Calculated properties

tetragonal LaAgIn₅ in P4/mmm, no. 123, neutral In self-interstitial, 28-site supercell by MS0 => density of states within about 0.4 eV of the Fermi energy 0.421 states/eV per atom
orthorhombic Ta₂TiFe₃As₃ in Amm2, no. 38 by r²SCAN (remark: doubtful: it relaxed to a cell whose proportions differ from the given one's by over 8%) => density of states within about 0.4 eV of the Fermi energy 0.567 states/eV per atom, electron spin polarization in an energy window around EF 27.74 %, highest spin magnetic moment among all atomic sites 2.075 Bohr magnetons, mixing energy relative to TiFeAs and TaFeAs in the P6̄2m structure -34.85 meV per atom
rhombohedral Mg₄Au₃As in R3̄m, no. 166 by HSE12s => density of states within about 0.4 eV of the Fermi energy 0.246 states/eV per atom
trigonal Y₃IrNi₂Al₃ in P31m, no. 157, neutral Al self-interstitial, 27-site supercell by HSEsol => density of states within about 0.4 eV of the Fermi energy 0.469 states/eV per atom
Li4IrO5 in I4/m by GGA-PBEsol => density of states within about 0.4 eV of the Fermi energy 0.480 states/eV per atom, isotropic shear modulus μ (Hill approximation) 60.45 GPa, Hill-averaged Young's modulus 146.3 GPa, second-order elastic constant C11 98.87 GPa, second-order elastic constant C12 33.13 GPa, second-order elastic constant C13 83.66 GPa
monoclinic Ti₃CuAl₂ in P2/m, no. 10, Mn dopant on a Cu site, sublattice concentration 1/4 by GGA-PBEsol => density of states within about 0.4 eV of the Fermi energy 0.946 states/eV per atom
monoclinic Sc₆Sb₅Se in C2/m, no. 12 by r²SCAN+D3(BJ)-ATM => density of states within about 0.4 eV of the Fermi energy 0.257 states/eV per atom
Ba4Rh2Ag in I-42d, Pt substituting for Ag, 1 in 4 by r²SCAN+D3(BJ)+SOC => density of states within about 0.4 eV of the Fermi energy 0.447 states/eV per atom